[DFT (r2SCAN)] FeCuPb₂O₄ [C2/c]: total magnetic moment per atom = 0.00 μB/atom
[r2SCAN+U] VTaSr₂O₆ [I4/m]: total magnetic moment per atom = 0.00 μB/atom
[r2SCAN+D4] BiF5 [Immm]: total magnetic moment per atom = 0.00 μB/atom
[r2SCAN+rVV10] EuSrSe₂ [R-3m] (remark: the magnetic order is undecided): total magnetic moment per atom = 1.75 μB/atom
[r2SCAN+U] FeLiF₄ [I4₁md]: total magnetic moment per atom = 0.00 μB/atom
[DFT (r2SCAN)] TaLi₂F₇ [R3m]: total magnetic moment per atom = 0.00 μB/atom
[DFT (r2SCAN)] RuLa₂Ca [Pnma]: total magnetic moment per atom = 0.00 μB/atom
[DFT (r2SCAN)] RhCs₂O₂ [Immm] (remark: the magnetic order is undecided): total magnetic moment per atom = 0.20 μB/atom